Simulation summary

With rVV10, we obtain for a neutral vacant niobium site (VNb) in hexagonal NbCuSe2 (P63mc) (32-atom cell, chemical potentials of the pure elements) (remark: doubtful: it includes the strain energy of another functional's geometry) a defect formation energy of 2.39 eV.
Calculations on a (1 0 0)-oriented tetragonal LaPtAuSi2 surface (P4/nmm) (8.6 Å thick layer) with r2SCAN yield a work function of 4.14 eV.
Calculations on Co8PdPtNi4 (Pm) with PET-OMat-S (machine-learned potential) yield a bulk modulus of 178 GPa.
With LDA, we obtain for a (1 0 0)-oriented tetragonal Hg2Zn3S4Se surface (I-4m2) (3.9 Å thick layer) an electron affinity of 3.85 eV.